r2SCAN meta-GGA predicts that P on the O site in tetragonal perovskite barium titanium oxide (substitutional site 1b, coordination number 2 with Ti ligands, mean bond length at the site 2.05 Å) (remark: the perfect host is probably unstable at 0 K) has a distance from the P atom to its nearest neighbour, O (charge +5) of 1.54 Å, a displacement of the P atom from the lattice site (charge +5) of 1.54 Å, a distance from the P atom to its nearest neighbour, O (charge +3) of 1.63 Å, a displacement of the P atom from the lattice site (charge +3) of 1.16 Å, a distance from the P atom to its nearest neighbour, Ti (charge -1) of 2.19 Å and a displacement of the P atom from the lattice site (charge -1) of 0.07 Å.
r2SCAN meta-GGA predicts that Er on the Zn site in inverse spinel dizinc stannate (#91) (at the 4c position, 4 × O at ⟨d⟩ = 1.99 Å) has a Bader charge of the Er atom (defect charge +1) of 2.18 e.
PBEsol + Landauer transport predicts that copper replacing aluminum at a Σ9 (221)/[1-10] symmetrical tilt grain boundary in RuAl with the CsCl structure (3.75 at/nm² of solute) (remark: the same calculation in r2SCAN missed its lab check on pure metals' clean boundaries; may not be converged) has a specific resistance added to the clean boundary's of 0.31 fΩ m², a specific resistance of 1.13 fΩ m², a mean electron reflection probability of 60.9 % and a Landauer conductance per area of 0.5393 ×10¹⁵ S/m².
HSE06 hybrid DFT gives Zr migration by the interstitial mechanism in diamond cubic Si (Fd-3m) (path: the lowest for long-range travel, charge +1) (remark: a change of spin could lower the barrier) a migration barrier of 2.58 eV.
r2SCAN+rVV10 predicts that the etch step (*Ge)2(*GeH)GeH + H2(g) → (*Ge)2GeH2 + *GeH2 (H2 breaking the Ge-Ge dimer bond) on Ge(100)-2×1 with the dangling bond of every dimer atom saturated by one H (simulation box with 1.28 nm² in-plane area) (remark: this method missed its lab check on barriers) has an activation barrier (from the adsorbed state) of 2.12 eV, a transition-state energy (relative to the separated reactants) of 2.11 eV and a reverse barrier of 2.09 eV.
r2SCAN meta-GGA predicts that an O atom (bonded to 2 In, 1 Ga and 1 Zn; 3.30 Å from the defect) at interstitial H (charge +1; as a hydroxyl; nearest metals Ga at 2.4 Å, In at 2.6 Å, In at 2.6 Å, In at 2.9 Å and Ga at 3.2 Å) in In-Ga-Zn oxide (amorphous, 4:1:1 metal atomic ratio) (remark: not checked against measurements; a learned potential made the glass; without the cell's charged background, about 0.2 eV higher per unit of positive charge; with the core hole its sign may differ) has an initial-state O 1s binding-energy shift (relative to its element's mean in the defect-free film) of 0.20 eV and an initial-state O 1s binding-energy shift (relative to the same atom without the defect) of -0.01 eV.
r2SCAN+rVV10 predicts that GaN (wurtzite), Lu content 33.3% of cation sites ((0001) film, in-plane biaxial strain -2%, a single quasi-random Ga32Lu16N48 configuration) (remark: not checked against measurements) has an electromechanical coupling kt² of 4.6 %.
binary-encounter-Bethe (BEB) theory on Hartree-Fock orbitals with an ωB97M-V threshold predicts that gaseous RuF(OH) (name: fluoro(hydroxo)ruthenium) (remark: not checked against measurements; Hartree-Fock's electronic state may differ from DFT's) has a total electron-impact ionization cross section at 10 eV of 0.0105 Å², a total electron-impact ionization cross section at 12 eV of 0.111 Å², a total electron-impact ionization cross section at 15 eV of 0.559 Å², a total electron-impact ionization cross section at 20 eV of 1.91 Å², a total electron-impact ionization cross section at 30 eV of 4.16 Å² and a total electron-impact ionization cross section at 50 eV of 6.27 Å².
PBE0-D3(BJ)//ωB97X-D3(BJ) predicts that the gas-phase electron-impact dissociative ionization e + RuO(OH) → RuO⁺ + OH + 2e (remark: not checked against measurements; a ground state's spin is unsure) has a thermochemical threshold energy at 0 K of 12.35 eV.
r2SCAN+rVV10 predicts that the polar Pca2₁ phase of HfO2 with 3.12 cat.% Al and F on 1.56% of anion sites (no applied stress, one quasirandom Hf31AlO63F supercell, single-domain homogeneous reversal by way of the T phase (P4_2/nmc)) (remark: the tetragonal structure is distorted) has a mean travel of the anions relative to the cations of 0.548 Å and an effective charge of an anion over its travel of -1.91 e.
ωB97M-V//r2SCAN+rVV10 gives F2 on a suspended single layer of MoS2 (molecular adsorbate, areal density 0.72 nm⁻²) (remark: not checked against measurements; at best metastable, as a reacted form is lower in r2SCAN+rVV10) an adsorption energy (negative if bound) of -0.11 eV.
r2SCAN+rVV10 predicts that Zn0.67Mg0.33O (wurtzite), Ca content 8.33% of cation sites (fully relaxed, single Zn28Mg16Ca4O48 SQS) (remark: this method missed its lab check) has an optical permittivity perpendicular to c of 3.59 and an optical permittivity along c of 3.64.
vdW-DF2 gives tBuOH adsorbed on bare Co(0001) (coverage 1.19 per nm², intact) (remark: the same calculation in r2SCAN+rVV10 missed its lab check) an adsorption energy (negative if bound) of -0.53 eV.
r2SCAN+rVV10 predicts that one Cl2 molecule in amorphous SiOC (9 at.% C, no H, modeled as Si42C10O64) (at one cell's limiting aperture, a ring window of 7 Si and 7 O atoms, centered 2.24 Å from the closest atom of the undeformed glass, nearest contact Cl–O 2.63 Å) (remark: not checked against measurements; the glass is a bond-switching model; for the intact gas, which may also react with the glass) has a barrier to permeation (highest point of the easiest path through the glass, relative to the free gas) of 1.81 eV, a barrier to diffusion (highest point of the easiest path through the glass, relative to the lowest site) of 2.47 eV and a zero-point correction to the barrier to permeation of 0.05 eV.
r2SCAN ΔSCF on r2SCAN+rVV10 geometries predicts that an O atom (in CO; bonded to C; one of 2 alike) of reacted Mo(CO)6 (split into C4MoO4 (on Rh) and 2 × CO (on Rh)) on bare Rh(111) surface (at a coverage of 1.01/nm²) (remark: its lab check passed, but had no case like this; other products may be lower) has a core-level O 1s binding energy (from the Fermi level, calibrated to one measured line) of 530.27 eV.
DFT (PBEsol) predicts that Ge grain-boundary diffusion in fcc Au along the Σ5 (310)[001] symmetric tilt boundary (remark: the same calculation in r2SCAN missed its lab check; may depend on the cell's width) has an energy of the Ge interstitial or interstitialcy above the most stable state of Ge there of 0.33 eV.
LAK on r2SCAN geometries predicts that a Ga atom (bonded to 4 O; 2.53 Å from the defect) at an O vacancy (charge +2; the missing O was bonded to 2 Ga and 2 Zn; nearest metals Zn at 1.8 Å, Zn at 2.5 Å, Ga at 2.5 Å, Ga at 2.6 Å and Zn at 3.5 Å) in underdense amorphous InGaZnO4 of density 5.24 g/cm³ (remark: such values missed their lab check; a learned potential made the glass; includes a lasting rearrangement of the glass) has a quadrupole coupling C_Q of ⁷¹Ga of -22.9 MHz.
ωB97M-V//ωB97X-D3(BJ) predicts that the gas-phase dissociative electron attachment e⁻ + ZrCl3(OiPr) → ZrCl2(OiPr)⁻ + Cl (remark: not checked against measurements) has a thermochemical threshold energy at 0 K of 4.05 eV.
HSE06 hybrid DFT gives Re on the Ta site in B-tantalum(V) oxide (Δμ_i = 0 for all elements, relative to the elemental phases) (remark: a hybrid suits this metal reservoir poorly; not checked against measurements) a formation energy with Fermi level in mid gap of 5.29 eV, a most stable charge with Fermi level in mid gap of 2 e, a formation energy with Fermi level at valence band top (charge +2) of 0.53 eV, a formation energy with Fermi level at valence band top (charge +1) of 2.97 eV, a formation energy with Fermi level at valence band top (charge 0) of 5.79 eV and a formation energy with Fermi level at valence band top (charge -1) of 8.83 eV.
PBEsol ΔSCF on r2SCAN+rVV10 geometries predicts that a surface Mo atom (bonded to O and 10 Mo, and to Br of the adsorbate; 1.1 Å below the adsorbate-free surface's top heavy atom) beside reacted HBr (split into Br (on Mo) and H (on Mo)) on half-monolayer (2×1) phase of O in triply coordinated sites on Mo(110) (at a coverage of 0.89/nm²) (remark: other products may be lower) has a core-level Mo 3d5/2 binding energy (from the Fermi level, calibrated to one measured line) of 228.05 eV and a core-level Mo 3d5/2 binding-energy shift (relative to the substrate's own line) of 0.16 eV.
LAK on r2SCAN geometries gives an O atom (bonded to 1 In, 1 Ga and 1 Zn; to 1 In, 1 Ga and 2 Zn without the defect; 2.84 Å from the defect) at an O vacancy (charge +2; the missing O was bonded to 1 In, 1 Ga and 1 Zn; nearest metals Zn at 2.3 Å, Ga at 2.7 Å, In at 3.0 Å, In at 3.1 Å and Ga at 3.4 Å) in In-Ga-Zn oxide (amorphous, 2:1:2 metal atomic ratio) (remark: such values missed their lab check; a learned potential made the glass) a quadrupole coupling C_Q of ¹⁷O of -4.58 MHz.
r2SCAN meta-GGA predicts that tungsten silicide (WSi2) (#139) (C11b crystal, shear plane (010), shear direction [100], cell otherwise free to relax) (remark: past the first instability in r2SCAN) has a shortest W-Si distance (among the unstrained crystal's neighbours, at the highest stress) of 2.45 Å, a longest W-Si distance (among the unstrained crystal's neighbours, at the highest stress) of 2.98 Å, a shortest Si-Si distance (among the unstrained crystal's neighbours, at the highest stress) of 2.45 Å and a longest Si-Si distance (among the unstrained crystal's neighbours, at the highest stress) of 2.97 Å.
ωB97X-D3(BJ) predicts that gaseous HfF4(AsH3) (name: (arsine)tetrafluorohafnium) has a largest F-Hf-F angle of 116 degrees.
LAK on r2SCAN geometries predicts that InAs (F-43m) with B replacing 3.12% of the In atoms (5.6×10²⁰ cm⁻³) (ordered neutral dopants, r2SCAN+rVV10 lattice parameters of the pristine host, spin-orbit coupling neglected) (remark: the same calculation in HSE06 missed its lab check) has a calculated change in the band gap on doping (between the host-like band edges) of -0.144 eV.
r2SCAN meta-GGA predicts that charge-compensated Sr-doped tetragonal ZrO2 (P42/nmc) with Sr on 3.12% of cation sites and vacancies on 1.56% of O sites (coherent with the (111) plane of the polar phase at -3% biaxial strain, in its own most stable orientation, one SQS supercell (Zr31SrO63)) (remark: the same calculation in r2SCAN+rVV10 missed its lab check; the tetragonal cell is distorted, and is tetragonal only on average; linear only in small fields) has a mean static permittivity (at fixed strain) of 37.7, a static permittivity normal to the film (at fixed strain, with its fourfold axis at about 55° to the film's normal) of 49.9, a lowest principal static permittivity (at fixed strain) of 18.4, a middle principal static permittivity (at fixed strain) of 31.9 and a highest principal static permittivity (at fixed strain) of 62.9.
transition-state theory on ωB97M-V//r2SCAN+rVV10 predicts that the reaction N-H* + BCl3 → N-BCl2* + HCl on amorphous Si3N4 film surface with NH2 and NH site densities of 4.3 and 4.3 nm⁻², respectively (10 Pa gas pressure, 1.16 nm² cell) (remark: not checked against measurements; its edge-sharing tetrahedra may be unusually reactive; one patch of a glass that a learned potential made; the adsorbed by-product has given its proton to another atom; the slab has a lower form) has a Arrhenius activation energy of desorption of the gaseous product (250 °C) of 0.65 eV and a log10 of the rate constant of desorption of the gaseous product in s⁻¹ (250 °C) of 10.0.
RPBE//rev-vdW-DF2 gives CH3CCHC(CH3)O adsorbed on the Al/Co termination of CoAl(110) (remark: the same calculation in rev-vdW-DF2 missed its lab check) a formation energy (against CH4(g), H2O(g) and H2(g)) of 6.14 eV.
rev-vdW-DF2 predicts that an ordered monolayer of the amine C6H7N (R-NH2 → RNH2*, R = phenyl) on clean Cu2O(111) surface (1-molecule cell, 3.23 molecules/nm²) (remark: this kind of calculation missed its lab check; such changes were mostly too negative; a non-stoichiometric surface may be more stable; includes a rearrangement of the surface) has a change in work function on coating (the step in the vacuum level, with no band bending) of -1.89 eV.
PBEsol ΔSCF on r2SCAN geometries predicts that a Ti atom (bonded to 5 N at 2.06 to 2.13 Å; 2.2 Å from the defect's centre; 2.1 Å into the electrode from the electrode's outer plane) at an N vacancy (4.2 Å into the electrode from the electrode's outer plane) in a stack of metal-insulator-metal stack of monoclinic (010) HfO2 with (001) TiN electrodes and an additional oxygen dose of 3.7 × 10¹⁴ atoms/cm² (remark: atoms' shifts narrowly missed their lab check; one small model of the interface) has a core-level Ti 2p binding-energy shift (relative to the same atom without the defect) of -0.31 eV, an initial-state part of the Ti 2p shift (relative to the same atom without the defect) of -0.34 eV and a final-state (screening) part of the Ti 2p shift (relative to the same atom without the defect) of 0.03 eV.
r2SCAN meta-GGA predicts that a C vacancy in a stack of amorphous HfO2 between Ti3AlC(001) electrodes (located in the electrode at a distance of 2.0 Å from interface #1, CN = 6 (Ti), areal concentration 7.2×10¹³ cm⁻²) (remark: one site in one model) has a shortest distance across the vacancy, Ti-Ti of 2.80 Å.
r2SCAN ΔSCF on r2SCAN+rVV10 geometries predicts that a surface Mg atom (bonded to H and 5 O; level with the adsorbate-free surface's top heavy atom; one of 2 alike) beside intact adsorbed SiH3(NiPr2) on bare MgO(100) (coverage 0.71 per nm²) (remark: its lab check passed, but had no case like this; its calibration, in a metal, may not carry over) has a core-level Mg 2p3/2 binding energy (from the vacuum level of the adsorbate-free surface, calibrated to one measured line) of 53.59 eV.
PBE0-D3(BJ)//ωB97X-D3(BJ) gives the gas-phase dissociation phenol → Ph + OH (remark: not checked against measurements) a bond dissociation energy at 0 K of 4.68 eV.